First-principles data

| formula | symmetry | system | functional | result |
|---|---|---|---|---|
| Ti3TaC2N2 | R-3m | - | optB86b-vdW | D(E) averaged from about 0.4 eV below to about 0.4 eV above EF 0.378 states/eV per atom |
| CaZnIn5 | P4/mmm | - | HSE | D(E) averaged from about 0.4 eV below to about 0.4 eV above EF 0.369 states/eV per atom |
| AuAg8 | - | slab model of the (110) surface, ~12 Å thick ({100} of the parent cubic lattice) | GGA-PBEsol | lattice parameter along the a axis 4.066 angstrom; length of lattice vector b 12.15 angstrom; average nearest-neighbour interatomic distance 2.845 angstrom; distance between the outermost atomic planes 10.07 angstrom |
| CrGeO4 | I41md | (100) surface plane, film thickness 9.3 Å | DFT-LDA | D(E) averaged from about 0.2 eV below to about 0.2 eV above EF 0.399 states/eV per atom; spin polarization near the Fermi level 99.94 %; maximum local spin moment 2.447 μB |